silver palladium fluoride (AgPdF6) (No. 2)
functional: r2SCAN meta-GGA
mean on-site force constant Φii of Ag: 188 N/m
mean on-site force constant Φii of Pd: 732 N/m
mean on-site force constant Φii of F: 139 N/m

BiNiO3 (bismuth nickel oxide) (No. 2)
functional: r²SCAN+U
mean on-site force constant Φii of Bi: 273 N/m
mean on-site force constant Φii of Ni: 196 N/m
mean on-site force constant Φii of O: 160 N/m

indium sulfide (In4S3) (No. 58)
functional: r²SCAN+rVV10
mean on-site force constant Φii of In: 96 N/m
mean on-site force constant Φii of S: 95 N/m

LaAuTe2 (Pbcm)
functional: r²SCAN+rVV10
mean on-site force constant Φii of La: 84 N/m
mean on-site force constant Φii of Au: 70 N/m
mean on-site force constant Φii of Te: 99 N/m